Calculated properties

* CdZn3S2Se2 in Amm2, orthorhombic: r2SCAN meta-GGA atomic volume 22.5 Å³/atom
* Y4Au3Li in P4/mmm, tetragonal: HSE06 hybrid DFT atomic volume 23.8 Å³/atom